Computed values

* KMn<sub>2</sub>Cl<sub>6</sub> [I-42m]: r2SCAN+U+rVV10 magnetization M 1.0 μ_B/atom
* Cs<sub>3</sub>P<sub>7</sub> [R32]: r2SCAN+rVV10 magnetization M 0.0 μ_B/atom
* K<sub>2</sub>Sr<sub>2</sub>Mo<sub>3</sub>O<sub>12</sub> [P1]: r2SCAN magnetization M 0.0 μ_B/atom
* Y<sub>7</sub>ScO<sub>12</sub> [I2<sub>1</sub>2<sub>1</sub>2<sub>1</sub>]: r2SCAN magnetization M 0.0 μ_B/atom
* Na<sub>2</sub>HgSnS<sub>4</sub> [I-4]: r2SCAN magnetization M 0.0 μ_B/atom
* PaCBr [P4/nmm]: r2SCAN+rVV10 magnetization M 0.0 μ_B/atom
* LiRuSe<sub>2</sub> [Cm]: r2SCAN magnetization M 0.0 μ_B/atom
* BaCuAs [P6<sub>3</sub>/mmc]: r2SCAN magnetization M 0.0 μ_B/atom
* CaGa2Al2As4 [P-3m1]: PBE magnetization M 0.0 μ_B/atom
* NiPdZn<sub>2</sub> [Fm-3m]: r2SCAN magnetization M 0.0 μ_B/atom
* NaCrW<sub>2</sub>O<sub>8</sub> [P2/c]: r2SCAN+U magnetization M 0.0 μ_B/atom
* Na<sub>4</sub>Al<sub>3</sub>I<sub>13</sub> [P-43m]: PBE magnetization M 0.0 μ_B/atom
* ZrNiGe [P63mc]: r2SCAN magnetization M 0.0 μ_B/atom
* lead bromide [P2<sub>1</sub>/m]: HSEsol magnetization M 0.0 μ_B/atom
* orthorhombic ZnGeN2 [Pna21]: r2SCAN magnetization M 0.0 μ_B/atom
* TlMo<sub>3</sub>Te<sub>3</sub> [P6<sub>3</sub>/m]: r2SCAN magnetization M 0.0 μ_B/atom
* LiFeP<sub>2</sub>S<sub>6</sub> [C2]: r2SCAN+rVV10 magnetization M 0.0 μ_B/atom
* Cu<sub>3</sub>InS<sub>3</sub> [R-3]: r2SCAN magnetization M 0.0 μ_B/atom
* Na2HfSe3 [C2/m]: PBE magnetization M 0.0 μ_B/atom
* Mn<sub>2</sub>FeTaO<sub>6</sub> [R3]: r2SCAN+U magnetization M 0.5 μ_B/atom
* CuFe<sub>2</sub>(AsO<sub>4</sub>)<sub>2</sub>(OH)<sub>2</sub> [P-1]: r2SCAN+U magnetization M 0.0 μ_B/atom
* Li<sub>8</sub>Pb<sub>3</sub> [R-3m]: r2SCAN magnetization M 0.0 μ_B/atom
* Lu<sub>2</sub>BeO<sub>4</sub> [P2<sub>1</sub>]: r2SCAN magnetization M 0.0 μ_B/atom
* arsenic trioxide [Pna2<sub>1</sub>]: r2SCAN+D4 magnetization M 0.0 μ_B/atom